Computed values

ionizing electron–TiH₃(SH) collision producing TiH₃ + SH⁺ + 2e in the gas phase / r2SCAN-D4//ωB97X-D3(BJ) (remark: not checked against measurements) / thermochemical threshold Eth(0 K): 13.82 eV
gas-phase dissociative electron attachment e⁻ + Rh(EtCp)(CO)2 → Rh(CO)2 + EtCp⁻ / r2SCAN-D4//ωB97X-D3(BJ) (remark: not checked against measurements) / thermochemical threshold Eth(0 K): 2.13 eV